DFT results

At the rev-vdW-DF2 level, the reaction MoI* → Mo* + I* on Si-terminated Mo3Si(110) (remark: this method puts whole depositions too far uphill) shows a reaction energy E_rxn, non-interacting separate adsorbates of 0.73 eV.

At the rev-vdW-DF2 level, conversion of surface-bound cyclo[CH(O)CHCHCHCHCH] to cyclo[CCH(O)CHCHCHCH] by O adatoms, with OH* as co-product, on Mo(111) (remark: not checked against measurements) shows a reaction energy E_rxn, non-interacting separate adsorbates of 0.38 eV.

According to ωB97M-V//ωB97X-D3(BJ), the gas-phase dissociative ionization e⁻ + CH2=C=O → CHCO⁺ + H + 2 e⁻ (parent molecule: ketene) has a thermochemical threshold E_th(0 K) of 14.32 eV.

According to rev-vdW-DF2//r²SCAN+rVV10, the reaction Ru(PhEt)(Et-chd·H)* + H2 → RuH(PhEt)* + Et-chd·H2 on a-TiO2 surface terminated by OH (4.1 nm⁻²), with Ru(PhEt)(Et-chd) anchored through Ru to the O of a surface O-H group whose H has moved to the Et-chd ligand (lateral cell area: 1.46 nm²) (remark: not checked against measurements; one patch of a glass that a learned potential made; the precursor's own reaction is doubtful) has a reaction energy from the separated reactants to the adsorbed products of 0.04 eV, a ΔE, separated reactants → separated products of 0.59 eV, a reaction energy from the separated reactants to the separated products, with the surface annealed of 0.08 eV and a product desorption energy of 0.55 eV.

At the LAK on r²SCAN geometries level, an O atom (neighbours Zn at 1.92 Å (which has 3 O), Ga at 1.95 Å (3 O), Zn at 2.03 Å (4 O), In at 2.33 Å (6 O); 2.22 Å from the defect) at an O vacancy holding one H (charge -1; as H on metal; the missing O was bonded to 2 In, 1 Ga and 1 Zn; nearest metals In at 2.0 Å, Zn at 2.0 Å, Ga at 2.5 Å, In at 2.6 Å and Zn at 3.1 Å) in amorphous oxide with a metal composition of In:Ga:Zn = 1:3:6 (remark: such values missed their lab check; a learned potential made the glass; the structure isn't a minimum in HSE06; metals trap two of the electrons, and in HSE06 such forms are almost never as stable as charge +1; includes a lasting rearrangement of the glass) shows an electric quadrupole coupling constant C_Q of the O-17 nucleus of -1.00 MHz and a η (EFG) of 0.56.

At the HSE06 at r²SCAN's lattice level, N_O in baddeleyite-type hafnium dioxide (charge +4, at a 3-fold site of O, C1 symmetry, local vibrational mode: the 2nd highest of 2, an asymmetric O-N-O stretch) (remark: its lab check passed, but had no case like this) shows a harmonic vibrational frequency of 1034 cm⁻¹.

At the transition-state theory on r²SCAN+rVV10 level, Mo(CO)6 adsorbed on a full inhibitor layer of 3-hexyne (bound by hexyne → C6H9* + ½ H2; 3.4 per nm²), less one molecule per cell, on clean (110) surface of tungsten (lateral cell area: 1.48 nm²) (remark: not checked against measurements; the adsorbed molecule has taken so much charge that it has all but reacted; with estimated vibrations) shows a molecular desorption activation energy from the local Arrhenius slope at 250 °C of 4.06 eV, a log10 of the frequency factor for molecular desorption in s⁻¹ at 250 °C of 19.5, a log10(k_des/s⁻¹) for molecular desorption at 150 °C of -28.9, a log10(k_des/s⁻¹) for molecular desorption at 250 °C of -19.6 and a log10(k_des/s⁻¹) for molecular desorption at 350 °C of -13.3.

According to transition-state theory on optB88-vdW//r²SCAN+rVV10, (dimethylamino)trimethylsilane adsorbed on amorphous SiO2 surface with a Si-CH3 density of 4.1 nm⁻² (supercell area 1.45 nm², p_gas = 10 Pa) (remark: not checked against measurements; one patch of a glass that a learned potential made; the slab may have a lower form) has a base-10 logarithm of the equilibrium fractional coverage of the intact adsorbate at 250 °C, without reactions of -5.7.

At the rev-vdW-DF2//PBE0-D3(BJ) level, the gas-phase reaction Al(hfac)Cl2 → AlCl2 + hfac (hfac: hexafluoroacetylacetonate) (remark: not checked against measurements) shows a reaction enthalpy at 298 K of 546.5 kJ/mol.

At the r2SCAN meta-GGA level, a Zn atom (neighbours O at 2.00, 2.02 and 2.03 Å; H at 1.64 Å; nearest metal Zn at 3.08 Å; 1.64 Å from the defect) at interstitial H (charge -1; as H on metal; nearest metals Zn at 1.6 Å, Zn at 1.8 Å, In at 2.9 Å, Zn at 3.0 Å and In at 3.3 Å) in amorphous oxide with a metal composition of In:Ga:Zn = 1:1:4 (remark: not checked against measurements; a learned potential made the glass; usually not the lowest form at this charge; without the cell's charged background, about 0.2 eV higher per unit of positive charge; with the core hole its sign may differ) shows an initial-state Zn 1s core-level shift (CLS) from the mean Zn binding energy in the defect-free film of 0.58 eV and an initial-state chemical shift of the Zn 1s XPS binding energy from the same atom's defect-free value of 0.14 eV.

At the r²SCAN+rVV10 level, the etch step (*Ge)2(*SiCl)GeCl + HCl(g) → (*Ge)(*SiCl)GeCl2 + *GeH (HCl breaking the Ge-Ge back bond) on Cl-terminated Si0.5Ge0.5(100)-(2×1) with one Cl per dimer atom (Ge site with initial bond lengths Ge–Cl 2.16 Å, Ge–Ge 2.44 and 2.45 Å, Ge–Si 2.47 Å, cleavage of the 2.45 Å bond, 1.22 nm² surface cell) (remark: one random arrangement of the alloy) shows a change in outward dipole moment per cell from the initial surface to the transition state of 0.07 e Å, a partial atomic charge (Hirshfeld) of the reacting Cl in the transition structure of 0.03 e, a partial atomic charge (Hirshfeld) of the reacting H in the transition structure of 0.03 e and an out-of-plane dipole change per cell with the reaction products still adsorbed (relative to the surface before reaction, positive outwards) of -0.04 e Å.

At the RPBE level, H2S on the clean Ti-terminated TiN(111) surface (molecular adsorption, coverage 1.08 nm⁻²) (remark: the same calculation in r2SCAN+rVV10 missed its lab check; the slab's magnetism is unchecked; at best metastable, as a reacted form is lower in r2SCAN+rVV10) shows an adsorption energy, defined as E(adsorbate/surface) − E(surface) − E(free adsorbate) of -0.85 eV.

At the scalar-relativistic CCSD(T) level, the isolated neutral Zn–Hg diatomic system (pair energy minus the sum of the isolated-atom energies, lowest state found) (remark: not checked against measurements) shows a V(r = 1.4 Å) of 34.96 eV, a V(r = 1.5 Å) of 22.88 eV, a V(r = 1.6 Å) of 15.05 eV, a V(r = 1.8 Å) of 6.601 eV, a V(r = 2 Å) of 2.945 eV and a V(r = 2.2 Å) of 1.338 eV.

At the optB88-vdW//rev-vdW-DF2 level, the decomposition of chemisorbed or physisorbed AlClI2 to surface-bound AlI2 and Cl on Al/Sc-terminated Al3Sc(111) (remark: this method puts whole depositions too far uphill) shows a reaction energy E_rxn, non-interacting separate adsorbates of 0.02 eV.

At the RPBE level, MeNH2 adsorbed on bare C54-TiSi2(001) (molecular adsorption, coverage 0.64 nm⁻²) (remark: not checked against measurements; the thin slab distorts; the surface is metastable, as it has a lower form) shows an adsorption energy, defined as E(adsorbate/surface) − E(surface) − E(free adsorbate) of -0.85 eV.

According to r2SCAN meta-GGA, an O atom (bonded to 2 In and 1 Zn; 2.69 Å from the defect) at an O vacancy holding one H (charge -1; as H on metal; the missing O was bonded to 1 In, 1 Ga and 1 Zn; nearest metals Ga at 1.8 Å, Zn at 2.1 Å, In at 2.7 Å, In at 3.0 Å and Zn at 3.0 Å) in amorphous In-Ga-Zn oxide (In:Ga:Zn = 5:1:6) (remark: not checked against measurements; a learned potential made the glass; it may ionize in a larger cell; metals trap two of the electrons, and in HSE06 such forms are almost never as stable as charge +1; includes a lasting rearrangement of the glass; without the cell's charged background, about 0.2 eV higher per unit of positive charge; with the core hole its sign may differ) has an initial-state O 1s core-level shift (CLS) from the mean O binding energy in the defect-free film of -0.32 eV and an initial-state chemical shift of the O 1s XPS binding energy from the same atom's defect-free value of -0.08 eV.